Crystal, Symmetry, Case, Theory, Surface energy γ [J/m²]
cryolite-type Na3AlH6, -, (111) slab, r2SCAN, 0.46
Mn3Fe, Immm, (001) slab, r2SCAN, 2.14
ordered Mg0.5Cd0.5TiO3, R3, (10-17) slab, r2SCAN, 1.05
tetragonal spinel CuRh2O4, -, (101) slab, r2SCAN, 1.46
AuGa, Pnma, (210) slab, r2SCAN, 0.85
ZrTi2Ge, Cmcm, (131) surface, r2SCAN, 1.87
MnBe3, P4/mmm, (001) surface, r2SCAN, 2.40
Sc3GeN2, P6_3/mmc, (20-21) slab, r2SCAN+rVV10, 1.76